Computed values

Within DFT-r2SCAN, substitutional barium on the titanium site in tetragonal SrTiO3 in I4/mcm (1 in 8) is found to have a total spin magnetic moment of the cell of 2 μB and a maximum site-projected spin moment of 0.299 μB.
Within mBEEF, substitutional beryllium on the tin site in Cu3 Sn1 in P63/mmc (1 in 6) (remark: doubtful: it includes the strain energy of another functional's geometry) is found to have a substitutional energy of 0.53 eV.
Within DFT-r2SCAN, InN in F-43m is found to have a formation energy from the elements of -0.08 eV per atom. Experiment gives InN (P63mc) a formation enthalpy of -4.8 kcal/mol (298 K).
Al5 Co1 Ni1 in P4/mmm was studied in DFT-r2SCAN, where its cell volume per atom equals 14.0 A^3/atom.
Within r²SCAN+SOC, a (100)-oriented surface of Pd8 Sb1 Se2 in C2/m (20.9 Å film) is found to have an average DOS within approximately ±0.2 eV of the Fermi level of 0.449 states/eV per atom.
A (10-11)-oriented surface of K1 Nb1 O3 in R-3 (9.1 Å film) was studied in HSEsol, where its calculated bandgap energy equals 5.47 eV.
Within SOGGA, a (110) film of AgZnTe2 (about 9 Å thick) is found to have an average DOS within approximately ±0.2 eV of the Fermi level of 0.626 states/eV per atom.
Within DFT-PBEsol, Ba1 O3 Sb1 in R-3 is found to have an effective mass of electrons of 0.28 m_0.
Within DFT-HSE06, a (11-20)-oriented surface of Au2 Nb1 in P6/mmm (4.6 Å film) is found to have an average DOS within approximately ±0.2 eV of the Fermi level of 0.968 states/eV per atom.
Within DFT-PBEsol, the (001) surface of NbRhNi2 in Pmmn (9.2 Å film) is found to have a calculated bandgap energy of 0.00 eV.
A (010)-oriented surface of Pd1 Si1 Ti1 in Pnma (5.6 Å film) was studied in DFT-r2SCAN, where its γ_surf equals 2.34 J/m2.
Within DFT-r2SCAN, As2 Ga5 N2 Sb1 in Cm is found to have an average distance d_avg from N to the 4 nearest atoms of 2.078 Å.